ωB97X-D3(BJ) predicts that the saddle point for the gas-phase TiClI3 + HCl → TiCl2I2 + HI protonolysis reaction (S = 0 pathway) has a forming H–I bond length of 1.83 Å and a Mayer's bond order for the nascent hydrogen-iodine bond of 0.53.